Q: What does r²SCAN+U give for monoclinic CuMnO₂ (space group C2/m)?
A: The Λ50 (r2SCAN+U phonon BTE, 300 K) is 65.3 nm and the relative weight of four-phonon processes in the scattering of heat-conducting phonons at 300 K (r2SCAN+U Boltzmann transport) is 15.0 %.

Q: What does Boltzmann equation in the hybrid HSE06 give for monoclinic SrLaMgRuO₆ (space group Pc)?
A: The relative coherence contribution to the lattice thermal conductivity at 300 K (BTE, HSE06) is 12.55 % and the mean relative phonon linewidth at 300 K (BTE, HSE06) is 2.66 %.

Q: What does r2SCAN meta-GGA give for orthorhombic Nb₄SiTe₄ (space group Pbam)?
A: The G is 13 GPa and the Young's modulus is 31 GPa.

Q: What does r2SCAN meta-GGA give for rhombohedral Ca₃GeN₃ (space group R3̄)?
A: The calculated smallest direct band-gap energy Eg,dir is 1.16 eV.

Task: estimate the HSE06 hybrid DFT result for tetragonal ordered Sn₀.₂₅Ge₀.₅Si₀.₂₅ (space group I4̄2d).
Answer: E_f 0.04 eV per atom

Task: estimate the r²SCAN+rVV10 result for the (010) surface of SiS (space group Cmc21).
Answer: ionization potential (IP) 5.19 eV

Q: What does HSE06 hybrid DFT give for hexagonal Bi2Ge2Te5 (space group P-3m1) (remark: without spin-orbit coupling)?
A: The calculated energy band gap is 0.91 eV.

Q: What does phonons alone in r²SCAN, at 300 K give for orthorhombic Ti₃GeC (space group Cmcm)?
A: The r2SCAN electron mean free path at 300 K, including any spin-orbit correction is 4.5 nm and the ρph(300 K) is 29.48 micro-ohm cm.

Task: estimate the r²SCAN+rVV10 result for cubic potassium tetrathioantimonate (space group I4̄3m).
Answer: total (electronic + ionic) dielectric constant 7.3

Task: estimate the r2SCAN meta-GGA result for rhombohedral Sc₂AsTe (space group R3̄m) (wavelength: 633, thickness: 10).
Answer: minimum plasma frequency over polarization directions 2.58 eV, plasma frequency anisotropy ωp,mid/ωp,max along the principal axes 1, spectral width of the transparent region above the lowest plasmon frequency 0.00 eV, 633 nm reflectivity 32 %, Q_LSP (−ε′/ε″) at 633 nm 0.00 and CIELAB L* 63

Q: What does r2SCAN meta-GGA give for orthorhombic Dy₃Co₂Ga₉ (space group Immm)?
A: The B0 is 98 GPa.

Q: What does r2SCAN meta-GGA give for GaOsO4 (space group I41md)?
A: The highest magnetic moment on any atom is 1.19 μ_B, the μ_0M_s is 0.00 T and the energy by which FM order is favored over the best competing order is -162 meV per magnetic atom.

Q: What does r2SCAN meta-GGA give for trigonal Cu₈In (space group P3̄1m)?
A: The magnetic moment per atom is 0.00 μB per atom.

Task: estimate the HSE06, on the structure from r²SCAN+U result for monoclinic Y₂MnFeO₆ (space group P2₁/c).
Answer: electronic part of the relative permittivity (εel) 4.99

Q: What does r²SCAN+rVV10 give for orthorhombic ScTe₅ (space group Cmcm)?
A: The magnetic moment per atom is 0.00 μB per atom.

Task: estimate the r²SCAN+rVV10 result for monoclinic ordered GeSe₀.₅S₀.₅ (space group P2₁/m).
Answer: G 22 GPa and Young's modulus 52 GPa